Computed values

Within transition-state theory on HSE06-D3(BJ)//r2SCAN+rVV10 (no better than guessing on published processes), the initial uptake of MoO2Cl2 after the inhibitor (dimethylamino)trimethylsilane (100 Pa; a full layer wherever it stays) on a-WO3 (4.1 OH/nm², model of W native oxide) vs. a-HfO2 (6.7 OH/nm²) (partial pressure of the precursor: 10 Pa) (remark: r2SCAN+rVV10 missed its lab check on sticking probabilities; first steps on ideal surfaces, not a film's selectivity; one patch of a glass that a learned potential made; this approach missed its lab check on selectivity; uptake on oxidised W is rough) is found to have a log10 of the uptake rate on oxidised W over that on HfO2 at 250 °C of -14.9.